compound & symmetry & case & functional & remark & result \\
\hline
hexagonal titanium boride (TiB2) & P6/mmm & Ga replacing B & optB86b-vdW on r2SCAN geometries & not checked against measurements; may not be converged with the cell's size & Ga impurity formation energy, referenced to bulk Ga and bulk B 4.14 eV \\
tetragonal iridium oxide (IrO2) & P4_2/mnm & V_O–Cl complex, 3 Ir and 5 O around Cl, counting O vacancy formation relative to pure O, Cl supplied by HCl with loss of H2 & r2SCAN+rVV10 on rescaled r2SCAN geometries & not checked against measurements & dissolution energy neglecting zero-point vibrations 3.99 eV; solution energy E_sol with r²SCAN ZPE 4.02 eV \\
orthorhombic iridium silicide (IrSi) & Pnma & Ar interstitial, most stable site, Ar next to 4 Ir and 5 Si, host Si/Ir displaced off the lattice sites, Ar taken from Ar gas & r2SCAN+rVV10 on rescaled r2SCAN geometries & not checked against measurements; the small cell strains the interstitial, raising its energy & dissolution energy neglecting zero-point vibrations 8.08 eV; solution energy E_sol with r²SCAN ZPE 8.12 eV \\
tetragonal molybdenum silicide (MoSi2) & I4/mmm & Mg interstitial & PBEsol on r2SCAN geometries & not checked against measurements; may not be converged with the cell's size; it pushes an atom of Si off its site & dissolution energy of Mg, referenced to bulk Mg 6.01 eV \\
hexagonal zirconium boride (ZrB2) & P6/mmm & Cd interstitial & r²SCAN & not checked against measurements; may not be converged with the cell's size; it pushes an atom of B off its site & dissolution energy of Cd, referenced to bulk Cd 10.82 eV \\
a-SiOₓ (x = 1.5, Si44O66 model) & - & one Ar atom, deepest energy well in a single cell, centered 3.01 Å from the closest atom of the undisturbed matrix, with a closest contact of 3.06 Å between Ar and O & PBE0-D3(BJ) on r2SCAN+rVV10 geometries & not checked against measurements; the glass is a bond-switching model & dissolution energy (referenced to the free gas, negative if favorable) -0.20 eV \\
trigonal tantalum nitride (Ta2N) & P-31m & Cd replacing N, lowest-energy inequivalent site, rich limits bounded by the elemental phases or spontaneous vacancy formation, competing compounds not considered & optB86b-vdW on r2SCAN geometries & not checked against measurements & solution energy of Cd under Ta-rich conditions, relative to bulk Cd 7.19 eV; solution energy of Cd under N-rich conditions, relative to bulk Cd 10.28 eV \\
hexagonal titanium silicide (Ti5Si3) & P6_3/mcm & Os replacing Ti, most stable of the symmetry-inequivalent sites & optB86b-vdW on r2SCAN geometries & not checked against measurements & Os impurity formation energy, referenced to bulk Os and bulk Ti 0.27 eV \\
tetragonal tantalum nitride (Ta4N5) & I4/m & V_N–F complex, lowest-energy V_N site, F coordination: 4 Ta + 12 N, incl. E_f(V_N), μ_F from HF with H2 released, μ_N from pure N & PBEsol on rescaled r2SCAN geometries & not checked against measurements & dissolution energy neglecting zero-point vibrations 3.04 eV; solution energy E_sol with r²SCAN ZPE 2.96 eV \\
tetragonal molybdenum nitride (Mo2N) & I4_1/amd & Sb interstitial & PBEsol on r2SCAN geometries & not checked against measurements; the host's order may not be its lowest; the perfect host can distort, which makes this less sure & dissolution energy of Sb, referenced to bulk Sb 7.22 eV \\
tetragonal intermetallic Ru2Al3 & I4/mmm & K replacing Ru, rich limits from the elemental reference phases or the onset of spontaneous vacancy formation, neglecting secondary compound phases & RPBE on r2SCAN geometries & not checked against measurements; may not be converged with the cell's size & solution energy of K under Ru-rich conditions, relative to bulk K 6.67 eV; solution energy of K under Al-rich conditions, relative to bulk K 4.99 eV \\
hexagonal tantalum nitride (Ta5N6) & P6_3/mcm & Rh replacing N & r²SCAN & not checked against measurements; the ideal crystal is unstable in this method & solution energy of Rh relative to bulk Rh and N2 3.60 eV \\
an extra Ga atom in amorphous SiOₓ with x = 1.75 & - & charge 0, mean over cells' lowest sites & PBEsol on r2SCAN geometries & not checked against measurements; the glass is a bond-switching model & heat of solution relative to bulk Ga 2.25 eV; E_sol (ref. free Ga atom) -0.82 eV \\
orthorhombic titanium silicide (TiSi) & Pnma & Mn replacing Si, rich limits from the elemental reference phases or the onset of spontaneous vacancy formation, neglecting secondary compound phases & PBEsol on r2SCAN geometries & not checked against measurements & solution energy of Mn under Ti-rich conditions, relative to bulk Mn 0.41 eV; solution energy of Mn under Si-rich conditions, relative to bulk Mn 2.12 eV \\
hexagonal palladium silicide (Pd2Si) & P-62m & Ni replacing Pd, lowest-energy inequivalent site, rich limits bounded by the elemental phases or spontaneous vacancy formation, competing compounds not considered & PBEsol on r2SCAN geometries & not checked against measurements & solution energy of Ni under Pd-rich conditions, relative to bulk Ni 0.31 eV; solution energy of Ni under Si-rich conditions, relative to bulk Ni -0.84 eV \\
Co atom inserted into amorphous MgSiO3 & - & +1 charge state, Fermi level at the middle of the gap, averaged over supercells using the most stable site in each & PBEsol on r2SCAN geometries & not checked against measurements; a learned potential made the glass; the glass settled further in some cells & heat of solution relative to bulk Co 2.30 eV; E_sol (ref. free Co atom) -3.52 eV \\